YAl$_{2}$B$_{2}$N$_{5}$ (Imm2) was studied in r2SCAN meta-GGA, where its lowest Γ-point phonon frequency excluding acoustic modes (imaginary reported as negative) equals -157.3 cm⁻¹.

Within MACE-MPA-0 (machine-learned potential), NbHf$_{2}$SiC$_{4}$ (P3m1) is found to have a lowest Γ-point phonon frequency excluding acoustic modes (imaginary reported as negative) of 50.67 cm⁻¹.

Within r²SCAN+D4, Rb2LiTlCl6 (Fm-3m) is found to have a lowest Γ-point phonon frequency excluding acoustic modes (imaginary reported as negative) of -37.56 cm⁻¹, a mean electronic dielectric constant ε$_{∞}$ of 3.099, a n$_{∞}$ (orientational average) of 1.760 and a n$_{e}$ − n$_{o}$ of 0.000.

Within r2SCAN meta-GGA, W$_{5}$Ag (Cmmm) is found to have a lowest Γ-point phonon frequency excluding acoustic modes (imaginary reported as negative) of 59.49 cm⁻¹.